Simulation summary

With r2SCAN+rVV10//rev-vdW-DF2, we obtain for the reaction Al(C2H5)2(Cp)* → Al(C2H5)(Cp)* + C2H5* on Al-terminated RuAl(100) (remark: this method puts whole depositions too far uphill) a reaction energy with each species adsorbed separately of 0.14 eV.

With rev-vdW-DF2, we obtain for the surface reaction CHCH(O)CHCHC_ads → CCHCHCHO_ads + CH_ads over W(110) (remark: not checked against measurements) a reaction energy with each species adsorbed separately of -0.99 eV.

Calculations on O interstitial in a TiN(001)/amorphous Ta2O5/TiN(001) stack (1.9 angstrom from the electrode's outer atomic plane at interface no. 1, 8.6×10¹³ per square centimetre) with HSE06 (remark: one site in one model; the defect moves or rebonds away from this site; another form of the defect shifts it differently; only its sign was checked against measurements) yield a shift in electron barrier height (positive if the EWF increases) of 0.12 eV.

With LDA, we obtain for rutile TiO2 with 2 Nd for Ti and 1 O vacancy in 12 formula units (lowest arrangement found, stress-free, space group P1, the ideal rutile cell's axes a ≤ b, single domain at 0 K and fixed strain) (remark: the same calculation in r2SCAN+rVV10 missed its lab check; the rutile cell is partly reconstructed; the rutile cell can't hold a distortion that may lower it; the cell is polar, so this may be a frozen ferroelectric's response; undoped rutile TiO2 comes out much too soft) an ε_r along b between E = −1 and +1 MV/cm of 55.2, an electric-field-induced polarisation at 1 MV/cm along the stiffer of +b and −b of 4.76 μC/cm², a b-axis energy storage density (ESD) at 1 MV/cm in the stiffer sense of 2.38 J/cm³, a P(1 MV/cm) − P(0) along the softer sense of b of 4.83 μC/cm² and a W_st (1 MV/cm, E ∥ b, softer sense) of 2.43 J/cm³.

With transition-state theory on RPBE//r2SCAN+rVV10, we obtain for the reaction Si2H6(g) → Si2H5* + H* (dissociative adsorption; Si2H5 goes to the Ge atom and H to the Si atom) at two bonded surface atoms (bare Si and bare Ge) on Si(110) with H termination away from the reaction site (surface supercell of 1.25 nm²) (remark: r2SCAN+rVV10 missed its lab check on barriers) a common logarithm of the barrier-crossing frequency per free site, in s⁻¹, from the gas at 1 Torr and 400 °C of -3.6, a common logarithm of the barrier-crossing frequency per free site, in s⁻¹, from the gas at 1 Torr and 600 °C of -2.4, a common logarithm of the barrier-crossing frequency per free site, in s⁻¹, from the gas at 1 Torr and 800 °C of -1.6 and a common logarithm of the barrier-crossing frequency per free site, in s⁻¹, from the gas at 1 Torr and 1000 °C of -1.0.

Calculations on Y5Pd2In4 (Pbam, No. 55) (geometry optimized at the r²SCAN level, axis convention c < a < b) with LAK yield an a-axis ρ₀λ figure of merit in the constant-mean-free-path approximation of 27.3 ×10⁻¹⁶ Ω m², a product of bulk resistivity and electron mean free path for current along b, with constant mean free path of 45.7 ×10⁻¹⁶ Ω m², a (ρ₀λ)_c, constant mean free path of 15.4 ×10⁻¹⁶ Ω m² and a resistivity-mean free path product ρλ in the constant-λ approximation (from the orientationally averaged conductivity) of 24.3 ×10⁻¹⁶ Ω m².

Calculations on the N-terminated rock-salt TiN(111) / L12 Al3Sc(111) junction (stack given from the bottom up, 4/1 in-plane cell matching, maximum strain 1.8%, parallel close-packed rows) with r2SCAN (remark: an idealized interface) yield an interlayer spacing (between the lower TiN and the upper Al3Sc) of 1.13 Å, a shortest N(lower TiN)–Al(upper Al3Sc) interatomic distance of 2.00 Å, a shortest N(lower TiN)–Sc(upper Al3Sc) interatomic distance of 2.17 Å, a shortest Ti(lower TiN)–Al(upper Al3Sc) interatomic distance of 2.95 Å and a shortest Ti(lower TiN)–Sc(upper Al3Sc) interatomic distance of 3.09 Å.

Calculations on the MoF6 adsorption complex on clean Mo(110) (coverage 0.89 per nm², reacted: split into MoF4 (on Mo) and 2 × F (on Mo), 2 Mo-F bonds opened) with r2SCAN+rVV10 (remark: this method missed its lab check; other products may be lower) yield a reaction energy for chemisorption from the gas, with reaction at the surface (negative = exothermic) of -5.95 eV.

With HSE06 on r2SCAN geometries, we obtain for an In atom (neighbours O at 2.12, 2.16, 2.18, 2.19, 2.19 and 2.51 Å; nearest metal Zn at 2.99 Å; 3.95 Å from the defect) at an O vacancy holding one H (charge 0; as H on metal; the missing O was bonded to 2 In and 1 Ga; nearest metals Ga at 1.6 Å, In at 1.8 Å, In at 3.2 Å, Ga at 3.2 Å and Zn at 3.5 Å) in amorphous In-Ga-Zn oxide (In:Ga:Zn = 2:1:2) (remark: a learned potential made the glass; this form is never the stable one in HSE06) a site-projected s spin magnetisation (PAW sphere) of -0.001 electrons, a l = 1 projected spin population in the atom's PAW augmentation sphere of -0.001 electrons and a d contribution to the atomic spin moment inside the PAW sphere of 0.000 electrons.

With r2SCAN+rVV10 on rescaled rev-vdW-DF2 geometries, we obtain for substitutional O at the Ru site 2.2 Å below the Ru/Si-terminated (110) surface of CsCl-type RuSi (off-site relaxation of O) (remark: the same calculation in rev-vdW-DF2 missed its lab check on pure metals; metastable, as the impurity lies over 1 eV lower away from the site) an E_f(O_Ru) referenced to H2O(g) − H2(g) and solid Ru of 3.50 eV and an energy change on moving the impurity to this site from an equivalent site 4.2 Å below the surface of -0.46 eV.

With rev-vdW-DF2//r2SCAN+rVV10, we obtain for the reaction [C2H3O2]* + Zr(NMe2)4 → NMe2* + [C2H3O2]Zr(NMe2)3* (Zr(NMe2)4 = tetrakis(dimethylamido)zirconium) at a full inhibitor layer of acetic acid (bound by AcOH → C2H3O2* + ½ H2; 6.7 per nm²), less one molecule per cell, on Cu(111) (clean surface) (supercell area of 1.48 nm²) (remark: not checked against measurements) an energy of the adsorbed products relative to the separated reactants of -0.74 eV.

With r2SCAN-D4/SMD//B3LYP-D4, we obtain for the aqueous cleavage of the Si-O bond of SiF3-OSi(NH2)3 (a cluster model of silicon oxynitride) by HF2⁻ (3 further explicit waters, etchant at 1 mol/L, associative path) (remark: this method missed its lab check) a Gibbs free energy of activation ΔG‡ at 25 °C for the greatest climb from the reactants or any previously reached minimum of 55.8 kJ mol⁻¹ and a base-10 logarithm of the per-bond Eyring rate in s⁻¹ at 25 °C and an etchant concentration of 1 mol L⁻¹ of 3.0.

Calculations on a pair of neutral C and Kr atoms in vacuum (lowest state found, classical two-body scattering using the repulsive portion of V(R), COM collision energy) with scalar-relativistic PBE0 (remark: not checked against measurements) yield a diffusion cross-section Q⁽¹⁾ at E = 100 eV of 2.58 Å², a diffusion cross-section Q⁽¹⁾ at E = 300 eV of 1.43 Å², a diffusion cross-section Q⁽¹⁾ at E = 1000 eV of 0.632 Å² and a diffusion cross-section Q⁽¹⁾ at E = 3000 eV of 0.267 Å².

With RPBE//r2SCAN+rVV10, we obtain for the reaction Zr* + 4 F* + 4 Si(CH3)3(OCH3)(g) → Zr vacancy + Zr(OCH3)4(g) + 4 SiF(CH3)3(g) at a top Zr atom (originally bonded to 6 F) on ZrF4 (β polymorph), (100) surface (cell area 1.54 nm²) (remark: r2SCAN+rVV10 missed its lab check on which materials etch) an overall energy of reaction per atom etched of 0.32 eV.

Calculations on gaseous GaCl2(OH) (name: dichloro(hydroxo)gallium) with r2SCAN-D4//ωB97X-D3(BJ) (remark: not checked against measurements) yield a vertical ionization energy of 11.18 eV, an adiabatic IP of 10.89 eV, a vertical EA of 0.33 eV, an AEA of 1.62 eV and an anion vertical detachment energy of 2.92 eV.

Calculations on the tetragonal P42/nmc phase of HfO2 with Al (6.25% of cation sites) and Y (6.25% of cation sites), charge-balanced by vacancies on 3.12% of the O sublattice (fully relaxed Hf28Al2Y2O62 supercell, one special quasi-random structure) with PBEsol (remark: the same calculation in r2SCAN+rVV10 missed its lab check; the polar phase is strongly distorted; the tetragonal cell is distorted, and is tetragonal only on average) yield a total energy relative to the ferroelectric orthorhombic phase (Pca21) of -39.6 meV per formula unit.

With r2SCAN+rVV10, we obtain for wurtzite AlN with Zn on 16.7% of the cation sites and Si on 16.7% of the cation sites ((0001) film at +1% biaxial strain, one quasi-random Al32Zn8Si8N48 cell) a crystallographic density of 3.749 g/cm^3, an effective polar optical phonon frequency in the plane normal to c of 620 cm⁻¹ and an effective polar phonon frequency (∥ c) of 591 cm⁻¹.

Calculations on H2O adsorbed on a full inhibitor layer of bis(dimethylamino)dimethylsilane (bound by SiMe2(NMe2)2 + H* → SiC4H12N* + C2H7N; 0.7 per nm²) on model SiOCH: methylated a-SiO2, 2.8 Si-CH3 nm⁻², 1.4 OH nm⁻² (supercell area of 1.45 nm²) with transition-state theory on HSE06-D3(BJ)//r2SCAN+rVV10 (remark: r2SCAN+rVV10 missed its lab check on layers' densities and losses; one patch of a glass that a learned potential made; the slab may have a lower form) yield an Arrhenius desorption activation energy of the intact molecule at 250 °C of 0.19 eV, a base-10 logarithm of the rate constant for desorption of the intact molecule in s⁻¹ at 150 °C of 12.3, a base-10 logarithm of the rate constant for desorption of the intact molecule in s⁻¹ at 250 °C of 12.7, a base-10 logarithm of the rate constant for desorption of the intact molecule in s⁻¹ at 350 °C of 13.0 and a base-10 logarithm of the rate constant for desorption of the intact molecule in s⁻¹ at 450 °C of 13.2.

With r2SCAN, we obtain for an O atom (bonded to 3 In; 2.90 Å from the defect) at an O vacancy (charge +2; the missing O was bonded to 3 In and 1 Ga; nearest metals Ga at 2.1 Å, In at 2.3 Å, In at 2.6 Å, In at 2.6 Å and Ga at 3.3 Å) in low-density a-InGaZnO4 (ρ = 5.53 g/cm³) (remark: such values missed their lab check; a learned potential made the glass; includes a lasting rearrangement of the glass) a ¹⁷O C_Q of 3.96 MHz and a η_Q of 0.59.

Calculations on a Zn atom (bonded to 4 O at 1.93 to 2.35 Å) in amorphous In-Ga-Zn oxide (In:Ga:Zn = 1:2:1) (defect-free, quenched sample 1) with LAK on r2SCAN geometries (remark: such values missed their lab check; a learned potential made the glass) yield an electric quadrupole interaction constant C_Q(⁶⁷Zn) of 38.9 MHz.

Calculations on a rhodium interstitial in m-hafnia (net magnetization 1 μB (q = +2), 0 μB (q = +1)) with r2SCAN (remark: the host also self-traps holes; such values missed their lab check) yield a free-to-bound emission linewidth at 0 K (hole capture in charge state +1) of 0.46 eV.

Calculations on dissociation of adsorbed PH2 into PH* and H* on Al-terminated θ-CuAl2(001) with RPBE//rev-vdW-DF2 (remark: not checked against measurements) yield a reaction energy with each species adsorbed separately of -0.39 eV.

Calculations on B2 LaZn (cell and coordinates from the r²SCAN meta-GGA) with PBEsol + Boltzmann transport with a constant relaxation time (remark: the same calculation in r2SCAN missed its lab check on Hall coefficients for a constant mean free path; the lattice has imaginary phonons at 295 K in one or more functionals) yield a weak-field ordinary Hall coefficient at 295 K of -1.80 ×10⁻¹⁰ m³/C.

With ωB97X-D3(BJ), we obtain for the product complex of the gas-phase ligand exchange Ta((CH3)3CN)(N(CH3)2)3 + Si2H6 → TaH((CH3)3CN)(N(CH3)2)2 + CH3N(CH3)SiH2SiH3 (spin-zero state) a relative entropy at 298 K and 1 bar (vs. separated reactants) of -192.9 J/(mol K) and a Hirshfeld group charge Q of the atoms originating from the first reactant of 0.10 e.

Calculations on an unsupported (110) nanosheet comprising 6 cationic layers of t-Hf0.5Zr0.5O2 (P42/nmc) (indexed using lattice parameters 3.6, 3.6 and 5.2 Å, Hf planes alternating with Zr planes, 2 additional peroxidic O per 26 Å² on each of the two surfaces) with r2SCAN+rVV10 (remark: not checked against measurements; it may have no barrier to the lower form; only metastable) yield a vertical distance from cation layer 1 to cation layer 2, counted from the surface and averaged over the upper and lower faces of 2.425 Å, a vertical distance from cation layer 2 to cation layer 3, counted from the surface and averaged over the upper and lower faces of 2.589 Å and a vertical distance from cation layer 3 to cation layer 4, counted from the surface and averaged over the upper and lower faces of 2.523 Å.

Calculations on the gas-phase reaction Ir(Me-amd)(CO)2 → Ir(CO)2 + Me-amd (Me-amd: N,N'-dimethylacetamidinate) with optB88-vdW//PBE0-D3(BJ) (remark: not checked against measurements; spin-orbit coupling is treated only roughly) yield a reaction enthalpy at 298 K of 408.0 kJ mol⁻¹.

With ωB97M-V//ωB97X-D3(BJ), we obtain for gaseous SbO (name: antimony monoxide) a weight of Sb-centered 5p orbitals in the relaxed anion's excess-electron orbital of 75 %, a weight of O-centered 2p orbitals in the relaxed anion's excess-electron orbital of 22 % and an rms radius of the anion orbital holding the extra electron after geometry relaxation of 1.9 Å.

With B3LYP-D4/C-PCM, we obtain for the first-formed intermediate in the aqueous reaction of HF2⁻ with the ScN model cluster Sc(OH)2(H2O)-NHSc(OH)2(H2O) that breaks the scandium–nitrogen bond (3 further explicit waters, etchant at 1 mol/L, a path on which the metal first binds the new group; at this point: with the bond whole and a new group other than water on the metal) a distance between the central Sc and the leaving N of 2.284 Å, an internuclear separation R(Sc–F) of the new bond of 1.979 Å and an angle between the newly formed bond and the leaving-group bond of 176 °.

Calculations on interstitial H next to interstitial H in Cu2O (Pn-3m) (charge 0, C1 symmetry, atom: the defect's H nearest to O, with 1 O as neighbours) with r2SCAN (remark: the structure may be metastable in r2SCAN; the defect has a further local mode, which wasn't calculated) yield an Einstein wavenumber ν̃_E in the stiffest direction with the remaining atoms held fixed of 3272 cm⁻¹, an Einstein wavenumber along the intermediate principal axis (all other atoms fixed) of 909 cm⁻¹ and an Einstein-oscillator wavenumber ν̃_E for one atom vibrating along its axis of smallest force constant in an otherwise rigid lattice of 529 cm⁻¹.

With ωB97M-V//ωB97X-D3(BJ), we obtain for gaseous BI (name: boron monoiodide) a weight of B-centered 2p orbitals in the relaxed anion's excess-electron orbital of 87 %, a weight of I-centered 5p orbitals in the relaxed anion's excess-electron orbital of 8 %, a portion of the geometry-optimised anion's extra-electron orbital falling outside the shells occupied in the free atoms of 5 % and an rms radius of the anion orbital holding the extra electron after geometry relaxation of 1.9 Å.

With ωB97X-D3(BJ), we obtain for gaseous Zn(NHtBu)⁻ (singlet, anion of: (tert-butylamido)zinc) a ZPE correction of 3.688 eV.

Calculations on a rhenium atom occupying a gallium lattice site in wurtzite gallium(III) nitride (P6_3mc, No. 186) with r2SCAN with HSE06 band edges yield a ZPL energy for hole capture by the +1 charge state of 2.11 eV, an E_rel (h⁺ capture at q = +1) of 0.53 eV, a ⟨ħω⟩ (h⁺ capture, initial q = +1) of 74 meV, a lower-bound estimate of the Huang–Rhys parameter S for hole trapping in charge state +1 of 7.1, a classical barrier for nonradiative hole capture in charge state +1 of 1.19 eV and a free-to-bound emission linewidth at 300 K (hole capture in charge state +1) of 0.49 eV.